Simulation summary

| crystal | case | functional | remark | result |
|---|---|---|---|---|
| HfO2 on Si(001) | added O atom (bonded to 1 H at 0.99 Å and 1 Si at 1.64 Å with an angle of 115°; 0.8 Å into the amorphous HfO2 from the interface) at a Si dangling bond (backed by three Si) with added OH (charge 0; 0.5 Å into the amorphous HfO2 from the interface) in a stack | HSE06 | one small model of the interface | intrinsic-atomic-orbital (IAO) charge of O (ground state) -0.85 e |
| cubic diamond (C) | Se at a substitutional site (SeC), N↑ − N↓ equivalent to 0 μB at q = +2 and 1 μB at q = +1 | DD-r²SCAN | such values missed their lab check | emission width at 0 K (hole capture at charge +1) 0.41 eV |